Calculated properties

compound  space group  system  functional  remark  result  experiment
ordered MoSe1.75S0.25  -  two-dimensional (2D) nanosheet, in-plane strain: +1%, biaxial  PW91  doubtful  electron affinity (EA) 3.91 eV  -
In3GaSe3S  P3m1  -  PBEsol+D3  -  volume per atom 26.7 Å^3/atom  -
ordered TiSi0.75Ge0.25  P2/m, No. 10  (100) in-plane biaxial strain of +2%  rSCAN  -  average DOS within approximately ±0.2 eV of the Fermi level 0.499 states/eV per atom  -
ZnTe  F-43m  -  GW (G0W0 from PBE)  -  computed band-gap energy 1.75 eV  band gap = 2.26 eV (bulk)